Calculated properties

Formula, Symmetry, System, Theory, Remark, Result, lab value
Mg2Ta3WN6, No. 193, -, r2SCAN meta-GGA, -, bulk modulus 292 GPa, -
SmCo4Sn6, No. 121, (001) surface, r2SCAN meta-GGA, "on (001), O next to Sm, H to Co and Sm", barrier to splitting adsorbed H2O in r2SCAN 0.56 eV; transition-state energy for splitting H2O in r2SCAN -0.224 eV, -
Y2Rh8Ge12N, No. 35, spin polarization neglected, r2SCAN meta-GGA, -, calculated band gap 0.00 eV, -
Ca16SnGe15N32, No. 82, -, r2SCANh, -, calculated band gap 3.90 eV, -
Nb3Ga, P42/n, (130) surface, GGA-PBEsol, perhaps lowered by a distortion, surface energy 2.24 J/m2, -
SrNiSn3, No. 107, "(001) surface, spin polarization neglected", r2SCAN meta-GGA, -, surface energy 0.79 J/m2, -
Li5InSe4, No. 11, -, DD-r2SCANH with spin-orbit coupling, -, excess of the least direct gap over the band gap by DD-r2SCANH 0.00 eV, -
Sr3P4, No. 43, -, HSE06 hybrid DFT, -, calculated least direct gap 1.71 eV; calculated band gap with spin-orbit coupling 1.52 eV, -
ferroelectric orthorhombic zirconia, -, (111) surface, r2SCAN+rVV10, -, surface energy 1.57 J/m2, "ZrO2 (monoclinic, P21/c): mean surface energy 2.9 J/m² (surface enthalpy, hydrated surface, averaged over facets, calorimetry on nanoparticles)"
TiNF (titanium nitride fluoride), No. 59, "temperature: 300, carriers: electrons, doping: 19", AMSET in r2SCAN, -, mobility of electrons at 300 K by AMSET 74 cm²/(V s); Seebeck coefficient with 10¹⁹ electrons per cm³ at 300 K by AMSET -326 μV/K; peak power factor with electrons at 300 K by AMSET 15.4 μW/(cm K²), -
Na2CdSnSe4, No. 121, (001) surface, r2SCAN+rVV10, -, ionization energy 3.57 eV, -
As3Te4, No. 166, -, r2SCAN+rVV10, -, net moment 0.00 μB/atom, -